Al₁₂Ag in R-3, slab: large / r²SCAN / E_ads(F) from r2SCAN: -1.52 eV
PdMo₂ in P-1, (010)-oriented surface, slab: large / r²SCAN / E_ads(F) from r2SCAN: -2.25 eV
Zr4Au2C3 in R-3m, (0001) surface / r²SCAN / E_ads(F) from r2SCAN: -0.27 eV
Co₄NiTe₁₀ in C2/m, (001)-oriented surface, slab: large / r²SCAN / E_ads(F) from r2SCAN: 0.20 eV